Computed values

r²SCAN+rVV10 gives Ba5O4 (I4/m) a mean Bader atomic volume of barium of 29.2 Å^3 and a mean Bader atomic volume of oxygen of 17.2 Å^3.

DFT (r2SCAN) predicts that NbCu2 (P6/mmm, No. 191) has a mean Bader atomic volume of niobium of 14.1 Å^3 and a mean Bader atomic volume of copper of 13.2 Å^3.

DFT (r2SCAN) gives ZnInAlO4 (Cmcm, No. 63) a mean Bader atomic volume of zinc of 10.5 Å^3, a mean Bader atomic volume of indium of 11.3 Å^3, a mean Bader atomic volume of aluminum of 3.6 Å^3 and a mean Bader atomic volume of oxygen of 13.8 Å^3.

r²SCAN+rVV10 gives C8H7IO2Ru (P-1, No. 2) a mean Bader atomic volume of ruthenium of 15.9 Å^3, a mean Bader atomic volume of hydrogen of 6.4 Å^3, a mean Bader atomic volume of carbon of 10.4 Å^3, a mean Bader atomic volume of oxygen of 19.8 Å^3 and a mean Bader atomic volume of iodine of 49.4 Å^3.

DFT (r2SCAN) predicts that Ba3Pt2O9 (R-3c, No. 167) has a mean Bader atomic volume of barium of 22.2 Å^3, a mean Bader atomic volume of platinum of 11.3 Å^3 and a mean Bader atomic volume of oxygen of 12.6 Å^3.

DFT (r2SCAN) predicts that La2ZnAl7 (P-4m2) has a mean Bader atomic volume of lanthanum of 23.9 Å^3, a mean Bader atomic volume of zinc of 21.4 Å^3 and a mean Bader atomic volume of aluminum of 19.8 Å^3.

DFT (r2SCAN) predicts that La3Zn4Ge4 (C2/m) has a mean Bader atomic volume of lanthanum of 23.0 Å^3, a mean Bader atomic volume of zinc of 17.4 Å^3 and a mean Bader atomic volume of germanium of 24.6 Å^3.

DFT (r2SCAN) predicts that Ta5Nb7 (Cmmm, No. 65) has a mean Bader atomic volume of tantalum of 18.7 Å^3 and a mean Bader atomic volume of niobium of 17.5 Å^3.

DFT (r2SCAN) gives CaPdSb (P-6m2, No. 187) a mean Bader atomic volume of calcium of 13.9 Å^3, a mean Bader atomic volume of palladium of 25.6 Å^3 and a mean Bader atomic volume of antimony of 30.7 Å^3.

DFT (r2SCAN) gives La2InSn2 (P4/mbm, No. 127) a mean Bader atomic volume of lanthanum of 25.8 Å^3, a mean Bader atomic volume of indium of 33.6 Å^3 and a mean Bader atomic volume of tin of 33.7 Å^3.

r²SCAN+rVV10 gives YSc2Te4 (C2/m) a mean Bader atomic volume of yttrium of 16.6 Å^3, a mean Bader atomic volume of scandium of 12.1 Å^3 and a mean Bader atomic volume of tellurium of 43.0 Å^3.

r²SCAN+rVV10 gives Ba2ZnAs2 (Cmc21) a mean Bader atomic volume of barium of 29.5 Å^3, a mean Bader atomic volume of zinc of 19.2 Å^3 and a mean Bader atomic volume of arsenic of 39.7 Å^3.

r²SCAN+rVV10 predicts that Li2SbBr6 (Pnnm, No. 58) has a mean Bader atomic volume of lithium of 3.9 Å^3, a mean Bader atomic volume of antimony of 17.8 Å^3 and a mean Bader atomic volume of bromine of 36.2 Å^3.

DFT (r2SCAN) gives Y3NiIn3Ge2 (P-62m, No. 189) a mean Bader atomic volume of yttrium of 16.7 Å^3, a mean Bader atomic volume of nickel of 18.0 Å^3, a mean Bader atomic volume of indium of 23.5 Å^3 and a mean Bader atomic volume of germanium of 28.0 Å^3.

DFT (r2SCAN) predicts that BaTiO3 (C2/m, No. 12) has a mean Bader atomic volume of barium of 25.4 Å^3, a mean Bader atomic volume of titanium of 7.8 Å^3 and a mean Bader atomic volume of oxygen of 16.3 Å^3.

DFT (r2SCAN) gives CaCd2In (Cmcm, No. 63) a mean Bader atomic volume of calcium of 15.8 Å^3, a mean Bader atomic volume of cadmium of 27.7 Å^3 and a mean Bader atomic volume of indium of 29.4 Å^3.